Calculations on the Sr-Zn-Bi compound Sr₂ZnBi₂ (space group Ibam, no. 72) with PBE+D3(BJ) yield an average DOS within approximately ±0.2 eV of the Fermi level of 0.098 states/eV per atom.